Simulation summary

Q: What does RPBE//r2SCAN+rVV10 give for the etch step CCl4(g) → CCl3 (on 4 Cu) + Cl (on 4 Cu), where the CCl3 is held only through its Cl, with no bond from its C to the surface (CCl4 breaking its C-Cl bond) on bare Cu(100) surface (surface unit cell of 1.01 nm²) (remark: not checked against measurements; a far lower form of the product probably exists)?
A: The reaction energy referenced to the separated reactants is -0.19 eV.

Q: What does optB88-vdW//r2SCAN+rVV10 give for the reaction F* + SiMe3(NMe2) → NMe2* + SiMe3F (SiMe3(NMe2) = (dimethylamino)trimethylsilane) on amorphous SiO<sub>2</sub> surface with 4.1 F atoms per nm² (1.45 nm² surface unit cell) (remark: not checked against measurements; one patch of a glass that a learned potential made; the slab has a lower form)?
A: The reaction energy from the separated reactants to the adsorbed products is -1.26 eV, the E(separated products) − E(separated reactants) is -0.64 eV and the energy cost of desorbing the volatile by-product is 0.62 eV.

Q: What does rev-vdW-DF2 give for the MoO(CH<sub>3</sub>)Cl<sub>3</sub>* fragmentation step giving MoOCl<sub>3</sub>* + CH<sub>3</sub>* on an Mo(321) slab (remark: this method puts whole depositions too far uphill)?
A: The surface reaction energy ΔE, each adsorbate in its own cell is -1.08 eV.

Q: What does rev-vdW-DF2 give for CH<sub>3</sub>C(O)NC* dissociation to CH<sub>2</sub>C(O)NC* + H* at the (10-15) surface of ruthenium (remark: not checked against measurements)?
A: The surface reaction energy ΔE, each adsorbate in its own cell is -0.24 eV.

Q: What does r2SCAN+rVV10//rev-vdW-DF2 give for the reaction Al(CH3)3* + RuF5* → Al(CH3)3F* + RuF4* on the Al-terminated RuAl(100) surface (remark: this method puts whole depositions too far uphill)?
A: The surface reaction energy ΔE, each adsorbate in its own cell is -2.14 eV.

Q: What does rev-vdW-DF2//r2SCAN+rVV10 give for the reaction O-H* + Hf(NMe2)4 → O-Hf(NMe2)3* + HNMe2 (Hf(NMe2)4 = tetrakis(dimethylamido)hafnium) at a full inhibitor layer of benzenethiol (bound by PhSH + OH* → C6H5S* + H2O; 4.2 per nm²), less one molecule per cell, on amorphous HfO<sub>2</sub> surface bearing 6.7 OH groups per nm² (1.19 nm² surface unit cell) (remark: not checked against measurements; a surface atom is drawn up, over an unknown barrier; one patch of a glass that a learned potential made)?
A: The reaction energy from the separated reactants to the adsorbed products is -0.41 eV.

Task: estimate the RPBE//rev-vdW-DF2 result for N<sub>2</sub>(ads) → 2 N(ads) on Ni(111) (remark: not checked against measurements).
Answer: surface reaction energy ΔE, each adsorbate in its own cell 0.50 eV

Task: estimate the RPBE//rev-vdW-DF2 result for the reaction SiH2Cl* → SiH2* + Cl* on Si-terminated ZrSi2(021) (axes c < a < b) (remark: not checked against measurements).
Answer: surface reaction energy ΔE, each adsorbate in its own cell -0.41 eV

Q: What does HSE06-D3(BJ)//r2SCAN+rVV10 give for the reaction C2H2(g) → C2H2* (addition to dangling bonds; one C atom bonds to each site) at two neighbouring atoms of a step's edge (bare Si and bare Si) on 2×1-reconstructed Si(001) with unrebonded SB steps, otherwise H-terminated (surface cell area 4.73 nm²) (remark: not checked against measurements)?
A: The energy of reaction, from isolated reactants to product is -3.45 eV.

Task: estimate the optB88-vdW//rev-vdW-DF2 result for the dissociation of adsorbed PH into H and P adatoms on Si-terminated IrSi(011) (lattice constants b < a < c) (remark: not checked against measurements).
Answer: surface reaction energy ΔE, each adsorbate in its own cell 0.24 eV

Task: estimate the PBE0-D3(BJ) on r2SCAN+rVV10 geometries result for the reaction Si-H + H2O → Si-OH + H2 of one molecule with one Si-H bond in hydrogenated amorphous silicon carbide (a-SiC:H, 42 at.% H, Si<sub>40</sub>C<sub>44</sub>H<sub>60</sub> cell) (evaluated at one typical 1.48 Å bond, with the attacked Si centre forming one Si–H bond (1.48 Å) and three Si–C bonds (1.87, 1.89, 1.90 Å), and the displaced H linked to 1 Si) (remark: the same calculation in r2SCAN+rVV10 missed its lab check on reaction energies; the glass is a bond-switching model).
Answer: final-state energy relative to the free reactant molecule and pristine glass (by-product in the gas phase, negative if exoergic) -0.58 eV

Task: estimate the PBE0-D3(BJ) on r2SCAN+rVV10 geometries result for the reaction Hf-O + H2 → Hf-H + H-O of one molecule with one Hf-O bond in a-HfSiO<sub>4</sub> (one typical site: 2.07 Å bond, attacked Hf with 6 O neighbors, leaving O with 1 Si and 2 Hf neighbors, angles to the bond 100° and 141°) (remark: the same calculation in r2SCAN+rVV10 missed its lab check on reaction energies; a learned potential made the glass; other bonds change too; the search is unsure in glasses with a metal; the attacked bond doesn't fully break).
Answer: net reaction energy E<sub>rxn</sub> (reference: molecule in vacuum and empty glass matrix, negative values favorable) 1.29 eV

Task: estimate the optB88-vdW//r2SCAN+rVV10 result for the reaction AsH3 → AsH2* + H* on dimerized (100) face of Si<sub>0.5</sub>Ge<sub>0.5</sub> (2×1 reconstruction, every dimer atom singly Cl-terminated) (1.22 nm² surface unit cell) (remark: not checked against measurements; one random arrangement of the alloy).
Answer: reaction energy from the separated reactants to the adsorbed products 0.21 eV

Q: What does rev-vdW-DF2 give for the reaction CHCHCHCHCH* → CHCHCH* + C2H2* on Ni/Si-terminated NiSi(111) (remark: not checked against measurements)?
A: The surface reaction energy ΔE, each adsorbate in its own cell is -0.59 eV.

Task: estimate the rev-vdW-DF2 result for the reaction cyclo[C(CF3)CHC(CF3)OSiO]* → SiOC(CF3)(CHC(CF3)(O))* on Rh(111) (remark: not checked against measurements).
Answer: surface reaction energy ΔE, each adsorbate in its own cell 0.03 eV

Q: What does RPBE//rev-vdW-DF2 give for AlClI<sub>2</sub>* → AlClI* + I* on the Al-terminated Al<sub>3</sub>Ti(110) surface (remark: this method puts whole depositions too far uphill)?
A: The surface reaction energy ΔE, each adsorbate in its own cell is -0.08 eV.